DFT results

r²SCAN run on a-InGaZnO4 (cooling rate 3 K/ps), Zn atom (bonded to 4 O; 3.35 Å from the defect) at an O vacancy holding one H (charge -1; as H on metal; the missing O was bonded to 3 Ga; nearest metals Ga at 1.9 Å, Ga at 2.4 Å, Ga at 2.5 Å, Ga at 2.7 Å and Zn at 3.4 Å) (remark: not checked against measurements; a learned potential made the glass; it may ionize in a larger cell; metals trap two of the electrons, and in HSE06 such forms are almost never as stable as charge +1; without the cell's charged background, about 0.2 eV higher per unit of positive charge; with the core hole its sign may differ) finished: initial-state Zn 1s binding-energy shift (relative to its element's mean in the defect-free film) = -0.48 eV, initial-state Zn 1s binding-energy shift (relative to the same atom without the defect) = 0.11 eV
HSE06 on r2SCAN+rVV10 geometries run on the 180° domain wall on (21-30) in wurtzite ZnO, an IDB* with a kink every 2½ cells, whose step moves those kinks, at -2% biaxial strain across the polar axis (remark: not checked against measurements) finished: wall energy = 182.5 mJ/m², barrier for the whole wall to move one step = 110.6 mJ/m²
rev-vdW-DF2 run on clean AlAs(110), band of the bend of AsH bonded to three Al (the higher in wavenumber of 2 such; one mode per cell) at the reacting site after the step AsH2C(CH3)3(g) → AsHC(CH3)3* + H* (at two bonded surface atoms (bare Al and bare As)), cell covering 1.4 square nanometres (remark: the product may have lower forms) finished: harmonic wavenumber = 555 cm-1
HSE06-D3(BJ)//r2SCAN+rVV10 run on α-cristobalite SiO2(101) surface with 4.9 single silanols/nm², etch step (*O)3SiF + HCl(g) + H2O(g) → (*O)2SiClF + *OH + H2O(g) (HCl breaking the Si-O back bond, with H2O as the proton's relay), computational cell spanning 1.63 nm² in the surface plane (remark: not checked against measurements; a better way to the gas may need less) finished: desorption energy of the gaseous product = 0.55 eV
r2SCAN+rVV10 run on Br-terminated Si(111) (one Br per surface Si atom), etch step (*Si)3SiBr + H2O(g) → (*Si)2SiBr(OH) + *SiH (H2O breaking the Si-Si back bond), computational cell spanning 1.15 nm² in the surface plane finished: length of the new Si-O bond in the product = 1.69 Å, length of the new Si-H bond in the product = 1.54 Å
r²SCAN run on ordered Hf0.5Zr0.5O2 (Pc, no. 7), W incorporated on the Hf sublattice, total spin moment of 3 μB in the -1 charge state and 2 μB in the -2 charge state (remark: one charge is never the lowest (negative U); the host also self-traps holes; such energies were too low in their lab check) finished: vertical emission energy if radiative (hole capture at charge -2) = 2.98 eV
PBEsol at r2SCAN's lattice run on ZB GaAs, Si–H complex (Si(Ga)–H(i)), charge 0, C3v symmetry, local vibrational mode: the 3rd highest of 3, 2-fold degenerate finished: harmonic wavenumber (64-site cell, one k-point) = 384 cm-1
transition-state theory on r2SCAN+rVV10 run on fluorinated β-Ga2O3(010), with 2.9 terminal F and 8.7 bridging F per nm², etch step HF(g) → F (on 1 Ga) + H (on 1 O) (HF splitting its H-F bond, starting over Ga and O), 1.37 nm² cell (remark: not checked against measurements; a higher saddle may lie on the way; the surface is metastable, as it has a lower form) finished: log10 of the rate of crossing the barrier in s⁻¹ (from the gas at 1 Torr, per free site, 600 °C) = 4.4, log10 of the rate constant of crossing the barrier in s⁻¹ (from the adsorbed state, 25 °C) = -3.7, log10 of the rate constant of crossing the barrier in s⁻¹ (from the adsorbed state, 250 °C) = 3.5, log10 of the rate constant of crossing the barrier in s⁻¹ (from the adsorbed state, 600 °C) = 7.4